{"formula": "Mo2RhCu5", "sg": "Amm2, #38", "case": "in the Mo2RhCo5 lattice", "xc": "PBEsol", "density of states N(E) averaged over approximately EF ± 0.2 eV [states/eV per atom]": 0.683}
{"formula": "PtZn7Cd", "sg": "Fmm2, #42", "xc": "WC", "density of states N(E) averaged over approximately EF ± 0.2 eV [states/eV per atom]": 0.234}
{"formula": "ScMnGe", "sg": "P-62m, #189", "xc": "HISS", "density of states N(E) averaged over approximately EF ± 0.2 eV [states/eV per atom]": 0.235, "DOS spin polarization near EF [%]": -73.88, "largest local spin magnetic moment μ_spin [μ_B]": 4.293}
{"formula": "L10 TiIr", "case": "-0.8% uniaxial strain parallel to [001]", "xc": "HSE12s+SOC", "density of states N(E) averaged over approximately EF ± 0.2 eV [states/eV per atom]": 0.605, "average vF [10⁵ m/s]": 5.399, "longitudinal stress in uniaxial tension (+) or compression (−) [GPa]": -2.550}
{"formula": "TaCoGa2", "sg": "Cmcm, #63", "xc": "PBEsol", "density of states N(E) averaged over approximately EF ± 0.2 eV [states/eV per atom]": 0.497, "isotropic shear modulus μ (Hill approximation) [GPa]": 68.34, "isotropic Young's modulus in the Voigt–Reuss–Hill (VRH) scheme [GPa]": 182.9, "VRH Poisson's ratio": 0.338, "longitudinal sound velocity vl (polycrystalline) [km s⁻¹]": 4.961, "polycrystalline shear wave velocity [km s⁻¹]": 2.454}
{"formula": "Ir2Ni", "sg": "P-3m1, #164", "case": "(11-20) in-plane biaxial strain of +0.75%", "xc": "HSE12s", "density of states N(E) averaged over approximately EF ± 0.2 eV [states/eV per atom]": 0.682, "average vF [10⁵ m/s]": 6.460, "strain energy Es [meV/atom]": 3.268, "average in-plane normal stress (+ tensile, − compressive) [GPa]": 5.239}
{"formula": "VRuCoGa", "sg": "P4mm, #99", "xc": "LDA", "density of states N(E) averaged over approximately EF ± 0.2 eV [states/eV per atom]": 1.113, "average vF [10⁵ m/s]": 1.768, "largest local spin magnetic moment μ_spin [μ_B]": 0.000}
{"formula": "MnFeZrGe2", "sg": "I-4m2, #119", "xc": "r2SCAN", "density of states N(E) averaged over approximately EF ± 0.2 eV [states/eV per atom]": 0.470, "DOS spin polarization near EF [%]": 32.34, "largest local spin magnetic moment μ_spin [μ_B]": 3.032}
{"formula": "BaIrRh2In4", "sg": "R-3m, #166", "case": "(11-20) in-plane biaxial strain of +1.5%", "xc": "PBEsol", "density of states N(E) averaged over approximately EF ± 0.2 eV [states/eV per atom]": 0.534, "strain energy Es [meV/atom]": 4.105, "average in-plane normal stress (+ tensile, − compressive) [GPa]": 1.908}
{"formula": "AuPb", "sg": "P6_3/mmc, #194", "case": "in the AuSn lattice", "xc": "r2SCAN-L", "density of states N(E) averaged over approximately EF ± 0.2 eV [states/eV per atom]": 0.314, "average vF [10⁵ m/s]": 12.46}
{"formula": "americium oxychloride", "sg": "P4/nmm, #129", "case": "under uniaxial strain of +2.25% in the [110] direction, other dimensions fixed", "xc": "PBEsol", "remark": "doubtful", "density of states N(E) averaged over approximately EF ± 0.2 eV [states/eV per atom]": 1.573, "DOS spin polarization near EF [%]": 100}
{"formula": "Cu2SnTe3", "sg": "Imm2, #44", "xc": "MS-PBEl", "density of states N(E) averaged over approximately EF ± 0.2 eV [states/eV per atom]": 0.117}
{"formula": "1T-niobium disulfide", "xc": "rVV10", "density of states N(E) averaged over approximately EF ± 0.2 eV [states/eV per atom]": 0.651, "average vF [10⁵ m/s]": 4.137, "isotropic shear modulus μ (Hill approximation) [GPa]": 30.10, "isotropic Young's modulus in the Voigt–Reuss–Hill (VRH) scheme [GPa]": 74.47, "energy relative to the P63/mmc phase [meV/atom]": 18.80, "VRH Poisson's ratio": 0.237}
{"formula": "Cu2Au2In3Sn", "sg": "Pmm2, #25", "xc": "PBEsol", "density of states N(E) averaged over approximately EF ± 0.2 eV [states/eV per atom]": 0.312}
{"formula": "PtIr4Al5", "sg": "P4/m, #83", "xc": "LDA", "density of states N(E) averaged over approximately EF ± 0.2 eV [states/eV per atom]": 0.428}
{"formula": "ZrRh8", "sg": "I4/mmm, #139", "xc": "MS-PBEl", "density of states N(E) averaged over approximately EF ± 0.2 eV [states/eV per atom]": 1.278}